DFT results

[PBE+D3] elemental lithium (space group Fm-3m, no. 225): density of states within about 0.4 eV of the Fermi level = 0.463 states/eV per atom, energy relative to the R-3m structure = 4.09 meV/atom
[DFT-PBE] Ru3AuAlB7 (space group Pm), -1% biaxial strain in the (001) plane: density of states within about 0.4 eV of the Fermi level = 0.265 states/eV per atom
[DFT-PBE] MnFePtNi₉ (space group P4mm, no. 99): density of states within about 0.4 eV of the Fermi level = 1.133 states/eV per atom, spin polarisation near the Fermi level = -41.43 %, largest spin moment on one atom = 3.372 μB
[DFT-r2SCAN] ordered Zr₀.₅Ti₀.₅GeS₄ (space group Immm, no. 71): density of states within about 0.4 eV of the Fermi level = 0.157 states/eV per atom
[DFT-PBE] Nb₃AlC₂ (space group P6₃/mmc, no. 194): density of states within about 0.4 eV of the Fermi level = 0.290 states/eV per atom
[DFT-PBE] Ti₂NbVO₈ (space group C2/m, no. 12), pressurized to 3 GPa: density of states within about 0.4 eV of the Fermi level = 0.360 states/eV per atom, spin polarisation near the Fermi level = 74.26 %, largest spin moment on one atom = 1.536 μB
[LAK] ordered Zr₀.₂₅Ti₀.₇₅Si₂ (space group Amm2, no. 38): density of states within about 0.4 eV of the Fermi level = 0.256 states/eV per atom
[DFT-r2SCAN] MnFeAu2 (space group Pmmm), on the lattice of MnFePt2: density of states within about 0.4 eV of the Fermi level = 0.607 states/eV per atom, largest spin moment on one atom = 3.914 μB
[DFT-PBEsol] TiCo₂ (space group P6₃/mmc, no. 194): density of states within about 0.4 eV of the Fermi level = 1.377 states/eV per atom, spin polarisation near the Fermi level = -10.54 %, largest spin moment on one atom = 0.587 μB
[DFT-PBEsol] Lu₂ScTl₉ (space group P-3m1, no. 164): density of states within about 0.4 eV of the Fermi level = 0.513 states/eV per atom
[DFT-PBE] HfNb₂Mo₃N₆ (space group P3m1, no. 156): density of states within about 0.4 eV of the Fermi level = 0.469 states/eV per atom
[DFT-PBE] HfZrNbN₃ (space group P-3m1, no. 164): density of states within about 0.4 eV of the Fermi level = 0.394 states/eV per atom
[rSCAN] NbTiSi₄ (space group C2/m, no. 12), +1.5% biaxial strain parallel to (001): density of states within about 0.4 eV of the Fermi level = 0.394 states/eV per atom
[PBE+D3(BJ)] GaB₅N₃P₃ (space group Amm2, no. 38), pressurized to 1 GPa: density of states within about 0.4 eV of the Fermi level = 0.025 states/eV per atom
[DFT-PBEsol] ScTaSbP (space group P-6m2): density of states within about 0.4 eV of the Fermi level = 0.443 states/eV per atom
[PBEsol+SOC] ordered TiS₀.₂₅Se₁.₅Te₀.₂₅ (space group P3m1, no. 156): density of states within about 0.4 eV of the Fermi level = 0.379 states/eV per atom
[WC] VFe₆Co₅ (space group Cmmm, no. 65), +4.5% [100]/[010] shear strain (remark: doubtful): density of states within about 0.4 eV of the Fermi level = 0.774 states/eV per atom, spin polarisation near the Fermi level = -44.31 %, largest spin moment on one atom = 2.789 μB
[SCAN] Nb₃WO₈ (space group P2/m, no. 10), +2% biaxial strain parallel to (001), zero out-of-plane strain: density of states within about 0.4 eV of the Fermi level = 0.440 states/eV per atom
[DFT-PBE] Zr₂CN (space group Pmmm, no. 47): density of states within about 0.4 eV of the Fermi level = 0.221 states/eV per atom
[vdW-DF-C09] Ru₄Rh₂CoIrAl₈ (space group Cmmm, no. 65): density of states within about 0.4 eV of the Fermi level = 0.450 states/eV per atom
[DFT-PBEsol] NbW2Mo (space group C2/m), C2/m order with 44% unlike pairs: density of states within about 0.4 eV of the Fermi level = 0.444 states/eV per atom, energy relative to the P2/m order = 0.393 meV/atom
[WC] TiMo₂NbO₈ (space group Cmm2, no. 35): density of states within about 0.4 eV of the Fermi level = 0.441 states/eV per atom
[DFT (LDA)] SnGe3Si2As8 (space group Pm): density of states within about 0.4 eV of the Fermi level = 0.233 states/eV per atom
[DFT-PBE] LiCo6P4 (space group P-6m2), -1% biaxial strain in the (11-20) plane: density of states within about 0.4 eV of the Fermi level = 0.585 states/eV per atom, energy relative to the unstrained cell = 2.716 meV/atom, mean in-plane stress, positive in tension = -3.792 GPa
[DFT-PBEsol] Co₃Te₄ (space group Fd-3m, no. 227) (remark: doubtful): density of states within about 0.4 eV of the Fermi level = 0.659 states/eV per atom, spin polarisation near the Fermi level = -2.27 %
[DFT-r2SCAN] Fe (space group I4/mmm), -2.4% biaxial strain in the (110) plane: density of states within about 0.4 eV of the Fermi level = 1.079 states/eV per atom, largest spin moment on one atom = 2.474 μB [expt.: unstrained Fe (fcc, Fm-3m): ordered moment = 0.7 μB (for Fe, metastable fcc phase)]
[revTPSS] Hf₂GeNbO₈ (space group Amm2, no. 38): density of states within about 0.4 eV of the Fermi level = 0.111 states/eV per atom
[optB88-vdW] Nb₅O₁₂ (space group C2, no. 5), +1.6% biaxial strain parallel to (100) (remark: doubtful: the average over energy may be far from the value at the Fermi level itself, and can even change the other way): density of states within about 0.4 eV of the Fermi level = 0.264 states/eV per atom
[GFN1-xTB (tight binding)] NbTi5O12 (space group C2/m), -0.8% biaxial strain in the (001) plane (remark: doubtful: the average over energy may be far from the value at the Fermi level itself, and can even change the other way): density of states within about 0.4 eV of the Fermi level = 0.299 states/eV per atom
[rVV10] Ge₅C₇ (space group P3m1, no. 156), pressurized to 4 GPa: density of states within about 0.4 eV of the Fermi level = 0.148 states/eV per atom
[DFT-PBE] ScTi₃Al₁₂ (space group P4mm, no. 99): density of states within about 0.4 eV of the Fermi level = 0.356 states/eV per atom
[DFT-r2SCAN] simple cubic elemental tin: density of states within about 0.4 eV of the Fermi level = 0.535 states/eV per atom, highest zone-centre vibration of the computed cell = 112.2 cm⁻¹